| Formula | Space group | System | Method | Remark | Result |
|---|---|---|---|---|---|
| clean Si<sub>0.5</sub>Ge<sub>0.5</sub>(100)-p(2×2) with buckled dimers and adsorbed N<sub>2</sub>O | - | molecularly adsorbed at 0.82 per nm² | r2SCAN+rVV10 | one random arrangement of the alloy; at best metastable, as a reacted form is lower in r2SCAN+rVV10 | Bader charge on the adsorbate (net, positive for electron loss) -0.20 e; adsorbate-induced shift of the vacuum level -0.41 eV |
| monoclinic (P21/c) ZrO2 with Gd on 3.12% of the cation sites, Ga on 3.12% of the cation sites and compensating vacancies on 1.56% of the O sites | - | stress-free, one quasi-random Zr30GdGaO63 cell | r2SCAN+rVV10 | not checked against measurements | B<sub>VRH</sub> 162 GPa; Hill-averaged shear modulus 85 GPa |
| Hf(NEtMe)4 adsorbed on bare Ir(111) | - | molecularly adsorbed at 0.63 per nm² | r2SCAN+rVV10 | - | slab deformation energy 0.41 eV; adsorbate strain energy (distortion/interaction analysis) 3.43 eV; interaction energy between the distorted adsorbate and distorted surface -7.59 eV; E<sub>ads</sub>,nl (nonlocal dispersion part of the adsorption energy) -1.73 eV |
| monoclinic ZrO<sub>2</sub> | - | diffusion of the Ti<sub>Zr</sub>-V<sub>Zr</sub> complex, path: the lowest for long-range travel along one line, charge -4 | DFT (PBEsol) | a rival form or path lies close; not checked against measurements | migration volume ΔV<sub>m</sub> = ∂E<sub>m</sub>/∂P 1.5 Å³; strain derivative of the migration barrier for biaxial strain in the (001) plane (tensile positive) -78 meV/%; change in migration barrier per unit tensile strain, uniaxial stress along [100] -7 meV/% |
| β-Si3N4(0001) with 6.0 OH and 6.0 NH per nm², after replacing 2.0 OH per nm² by F | - | reaction OH(surface) + 1/2 F2(g) → F(surface) + 1/2 O2(g) + 1/2 H2(g), 1.50 nm² cell | RPBE//r2SCAN+rVV10 | not checked against measurements; the starting surface has a lower form | average reaction energy from zero to this coverage -0.82 eV |
| amorphous In-Zn oxide (In:Zn = 1:3) | - | O atom (bonded to 4 Zn; to 1 In and 4 Zn without the defect; 2.71 Å from the defect) at interstitial H (charge -1; as H on metal; nearest metals Zn at 1.7 Å, Zn at 1.8 Å, In at 2.7 Å, Zn at 2.7 Å and Zn at 2.9 Å) | DFT (r2SCAN) | not checked against measurements; a learned potential made the glass; usually not the lowest form at this charge; without the cell's charged background, about 0.2 eV higher per unit of positive charge; with the core hole its sign may differ | O 1s BE shift (initial state only) vs. mean O BE of the defect-free film -0.30 eV; O 1s binding energy shift in the initial-state approximation, relative to the same atom without the defect -0.25 eV |
| an isolated pair of neutral Mn and Pd atoms | - | lowest electronic state found, spin-unrestricted | scalar-relativistic MP2 | unlike r2SCAN's | net unpaired electron count at an internuclear distance of 1.4 Å 1 |
| Si(111), with one F on each top Si atom | - | etch step (*Si)SiF3 + F2(g) → *SiF + SiF4(g) (F2 breaking the last Si-Si back bond; once the site has reacted with 2 F2), 1.15 nm² cell | RPBE//r2SCAN+rVV10 | not checked against measurements; an adsorbed atom starts beneath the surface; other bonds change too; the product probably lies well above its usual form | ΔE<sub>rxn</sub> (separated reactants → separated products) -6.98 eV |
| amorphous SiO<sub>2</sub> surface bearing 4.1 OH groups per nm² | - | Mo(CO)6 adsorbed on a full inhibitor layer of methanesulfonic acid (bound by MeSO3H + OH* → CH3SO3* + H2O; 3.4 per nm²), 1.45 nm² of surface per supercell | transition-state theory on optB88-vdW//r2SCAN+rVV10 | not checked against measurements; one patch of a glass that a learned potential made; the slab has a lower form; with estimated vibrations | activation energy of non-dissociative desorption at 250 °C (Arrhenius) 0.67 eV; base-10 logarithm of the rate constant for desorption of the intact molecule in s⁻¹ at 150 °C 8.4; base-10 logarithm of the rate constant for desorption of the intact molecule in s⁻¹ at 250 °C 10.0; base-10 logarithm of the rate constant for desorption of the intact molecule in s⁻¹ at 350 °C 11.0 |
| HfO2 | Pca21 | vacancy of O next to a vacancy of O, in its lowest form at each charge | hybrid DFT (HSE06) | the supercell may bias an open shell's anisotropy; its two charges lie on unlike sites or axes; not checked against measurements | CTL (+1/0) referenced to the valence band edge, cell volume changed hydrostatically by -1.5% 3.904 eV; CTL (+1/0) referenced to the valence band edge, cell volume changed hydrostatically by +1.5% 3.967 eV; (+1/0) charge transition level above the VBM at -2% biaxial strain in the (001) plane 3.930 eV; (+1/0) charge transition level above the VBM at +2% biaxial strain in the (001) plane 3.930 eV; (+1/0) charge transition level above the VBM at -1% strain under uniaxial stress along [100] 3.936 eV; (+1/0) charge transition level above the VBM at +1% strain under uniaxial stress along [100] 3.933 eV |
| CH<sub>3</sub>/C49-TiSi<sub>2</sub>(021) (Si-terminated, a < c < b) | - | - | rev-vdW-DF2 | - | nearest-neighbour C_ads–Si_surf distance 1.91 angstrom; nearest-neighbour H_ads–Ti_surf distance 2.15 angstrom; maximum C-H bond length within the adsorbate 1.13 angstrom |
| MoOF<sub>4</sub>/Mo(321) adsorption system | - | - | optB88-vdW//rev-vdW-DF2 | the same calculation in rev-vdW-DF2 missed its lab check on binding energies; some starts fell apart, so it may be short-lived | harmonic free energy of adsorption at 10 Pa and 200 °C -3.10 eV; harmonic free energy of adsorption at 10 Pa and 300 °C -2.83 eV; harmonic free energy of adsorption at 10 Pa and 400 °C -2.56 eV |
| H-covered 4H-SiC(0001) | - | reaction SiHCl(g) + H* → SiH2Cl* (insertion in a surface bond) at a surface Si atom, 0.98 nm² cell | RPBE//r2SCAN+rVV10 | not checked against measurements | transition-state energy relative to the adsorbed state 0.36 eV; ΔE<sub>TS</sub> with reactants at infinite separation as reference 0.37 eV; reverse reaction barrier 1.63 eV |
| Hf<sub>0.5</sub>Zr<sub>0.5</sub>O<sub>2</sub>:Al (12.5 cat%) in the monoclinic P21/c phase with compensating V_O on 3.12% of sites | - | Hf<sub>14</sub>Zr<sub>14</sub>Al<sub>4</sub>O<sub>62</sub> SQS supercell, one configuration, matched to the polar phase's (111) plane at 0% biaxial strain, own lowest-energy orientation | r2SCAN+rVV10 | the monoclinic phase is strongly distorted | Bader charge of Al (average) 2.59 e; Bader charge of Hf (average) 2.72 e; Bader charge of Zr (average) 2.68 e; Bader charge of O (average) -1.39 e |
| gas-phase reaction In(hfac)3 + H2O → In(OH)(hfac)2 + Hhfac | - | hfac: hexafluoroacetylacetonato | ωB97M(2)//PBE0-D3(BJ) | not checked against measurements | heat of reaction at 298 K (ΔH, negative if exothermic) 102.3 kJ/mol |
| tetragonal (P42/nmc) Hf0.5Zr0.5O2 with Sr on 3.12% of the cation sites and compensating vacancies on 1.56% of the O sites | - | clamped to the polar phase's (111) plane at +3% biaxial strain, in its own lowest orientation, one quasi-random Zr16Hf15SrO63 cell | DFT (LDA) | not checked against measurements; the tetragonal cell is distorted, and is tetragonal only on average | average ion-clamped dielectric constant ε<sub>∞</sub> 5.21 |
| the aqueous cleavage of the Si-N bond of Si(NH2)F2-N(SiH3)2 (a cluster model of silicon nitride) by H3PO4 | - | 3 further explicit waters, etchant at 1 mol/L, associative path | B3LYP-D4/C-PCM | this method missed its lab check; ωB97M-V's Si-N barriers are far below those from measured etch rates | Gibbs free energy increase at 25 °C between the two points that define the ωB97M-V barrier 45.6 kJ/mol |
| gaseous ReCl4 | - | name: rhenium tetrachloride | PBE0-D3(BJ)//ωB97X-D3(BJ) | not checked against measurements | ionization energy without geometry relaxation 8.74 eV; IP_ad 8.16 eV; electron affinity at the fixed neutral geometry 2.52 eV; EA_ad 3.45 eV; first VDE of the corresponding monoanion 4.28 eV |
| gas-phase reaction Hf(nPr)Cl3 → HfHCl3 + propene | - | - | transition-state theory on ωB97M(2)//PBE0-D3(BJ) | not checked against measurements; the saddle lies below the separated products | log10 k<sub>uni</sub> (s⁻¹) in the high-pressure limit at 200 °C -0.3; log10 k<sub>uni</sub> (s⁻¹) in the high-pressure limit at 300 °C 2.1; log10 k<sub>uni</sub> (s⁻¹) in the high-pressure limit at 400 °C 3.8 |
| one Zn atom on a free-standing 1H-WS<sub>2</sub> monolayer with a top-bottom S vacancy pair at the closest possible separation | - | - | rev-vdW-DF2 on r2SCAN+rVV10 geometries | not checked against measurements | energy barrier for passing through the monolayer from the landing site 3.90 eV |
| HfF4 | C2/c | - | r2SCAN+rVV10//rev-vdW-DF2 | not checked against measurements; has imaginary modes | ΔH<sub>f</sub>(298 K) from Hf(s) and F<sub>2</sub>(g, 1 bar), harmonic approximation -4.101 eV atom⁻¹ |
| hydrolysis of the Si–N bond in the silicon nitride cluster model Si(NH<sub>2</sub>)<sub>2</sub>F-N(SiH<sub>3</sub>)<sub>2</sub> by water in aqueous solution | - | pure water, 3 explicit water molecules added, via the associative pathway | PBE0-D3(BJ)/SMD//B3LYP-D4 | this method missed its lab check; in ωB97M-V/SMD it lies below a neighboring minimum, so is no barrier from that side | ΔG‡(TS1) vs. separated reactants (Si–O formation, 25 °C) 44.4 kJ/mol; ΔG(TS5) vs. separated reactants (H transfer, 25 °C) 19.5 kJ/mol; Gibbs energy of the seventh transition state relative to the separated reactants (Si-N breaks, 25 °C) 23.2 kJ/mol |
| CH<sub>3</sub>CHCH(ads) → CH<sub>2</sub>CHCH(ads) + H(ads) on Si-terminated CoSi<sub>2</sub>(111) | - | - | harmonic transition-state theory on r2SCAN+rVV10//rev-vdW-DF2 | the same calculation in rev-vdW-DF2 missed its lab check on barriers | base-10 logarithm of the forward reaction rate constant in s⁻¹ at 200 °C 0.4; base-10 logarithm of the forward reaction rate constant in s⁻¹ at 300 °C 2.7; base-10 logarithm of the forward reaction rate constant in s⁻¹ at 400 °C 4.2; log10 of the reverse reaction rate per site in s⁻¹ at unit coverages and 300 °C 3.0 |
| Os-Al compound OsAl | Pm-3m, no. 221 | osmium self-interstitial | DFT (r2SCAN) | not checked against measurements; uses lower magnetic states in which it wasn't relaxed | migration volume 0.2 Å³; attempt frequency from Vineyard theory 4.1 THz; absolute value of the saddle-point imaginary phonon frequency 1.0 THz |
| surface-bound SiCl<sub>3</sub>I on IrSi (011) in the b < a < c axis setting, Si-terminated | - | - | r2SCAN+rVV10//rev-vdW-DF2 | the same calculation in rev-vdW-DF2 missed its lab check on binding energies | harmonic free energy of adsorption at 10 Pa and 200 °C 0.58 eV; harmonic free energy of adsorption at 10 Pa and 300 °C 0.83 eV; harmonic free energy of adsorption at 10 Pa and 400 °C 1.08 eV |
| aqueous [MoO2(H2PO4)2(OH)(H2O)]⁻ | - | distorted octahedral, singlet, ligand bound by 2 phosphoryl O, protonated at phosphoryl O ×4; ligand, in any protonation state: phosphate | ωB97M-V/SMD//B3LYP-D4 with no outer waters | - | HOMO energy level (E<sub>HOMO</sub>) -10.744 eV; lowest unoccupied MO energy (orbital may be spatially diffuse) -0.060 eV; implicit solvation energy -341.7 kJ/mol; electric dipole moment μ (centre-of-mass origin) 19.94 D |
| Mg atom dissolved interstitially in amorphous GeO<sub>2</sub> | - | charge +2, Fermi level at the gap centre, ⟨lowest-energy site⟩ averaged over the simulation cells | PBEsol on r2SCAN geometries | not checked against measurements; a learned potential made the glass | solution energy with respect to elemental bulk Mg -3.58 eV; incorporation energy relative to an isolated Mg atom -5.29 eV |
| Ge | Fd-3m, no. 227 | slip by 1/2[1-10] on the (111) plane, shuffle set, free-hole concentration of 2×10²⁰ cm⁻³ | HSE06 on r2SCAN geometries | not checked against measurements; the cell has little or no gap | γ<sub>us</sub> (normal relaxation only) 1596 mJ/m² |
| amorphous 1:1:2 indium-gallium-zinc oxide | - | In atom (neighbours O at 2.02, 2.03, 2.09 and 2.13 Å; nearest metal Zn at 3.19 Å; 5.48 Å from the defect) at an O vacancy holding one H (charge 0; as H on metal; the missing O was bonded to 1 Ga and 3 Zn; nearest metals Zn at 1.8 Å, Ga at 1.8 Å, Zn at 2.9 Å, Zn at 3.4 Å and Zn at 3.4 Å) | DFT (r2SCAN) | not checked against measurements; a learned potential made the glass; this method's Ga and In couplings were 30 to 70% too small in two measured radicals; the isotropic part lacks core polarization; this form is never the stable one in HSE06 | Fermi contact term for ¹¹⁵In 44.4 MHz; smallest-magnitude eigenvalue of the In-115 hyperfine matrix 42.6 MHz; ¹¹⁵In A-tensor principal value (middle by absolute value) 42.9 MHz; largest-magnitude principal value of the ¹¹⁵In hyperfine tensor 47.9 MHz |
| bare AlN(10-10) | - | band of the antisymmetric C-H stretch of CH3 bonded to N (4 modes per cell) at the reacting site after the step SiMe3(NMe2) → SiMe3* + NMe2*, computational cell 0.9 nm² in area | DFT (PBEsol) | not checked against measurements; the product may have lower forms | infrared intensity I<sub>⊥</sub> (per cell, field perpendicular to the surface plane) 74 km/mol |
| interstitial O in amorphous In-Ga oxide (In:Ga = 2:1) | - | at a site where it rests at charge 0 as a peroxide ion, with O bonded to Ga at 1.88 Å, In at 2.39 Å, and O bonded to Ga at 1.90 Å, In at 2.23 Å | DFT (r2SCAN) | a learned potential made the glass; not checked against measurements, and a related check on crystals missed; a single hole may be bound too weakly; one site in one model; a lower form of another sort isn't counted | U_eff -0.78 eV |
| MoP (molybdenum phosphide) | P-6m2, no. 187 | unsupported (11-20) film with a thickness of 1.78 nm, made, 11-atomic-layer-thick film | PBEsol on rescaled r2SCAN geometries | functionals differ widely on its moments | Fermi-level DOS per atom 0.793 states/(eV atom) |